{"formula": "bare Ru(0001) surface", "case": "surface Ru atom (bonded to 9 Ru, and to O of the adsorbate; level with the adsorbate-free surface's top heavy atom; one of 2 alike) beside intact adsorbed hexafluoroacetylacetone (enol), at a coverage of 0.99/nm²", "xc": "r2SCAN+rVV10", "shortest Ru–Ru bond length [Å]": 2.60, "d_max(Ru–Ru) [Å]": 2.75, "r(Ru_surf–O_ads) [Å]": 2.32}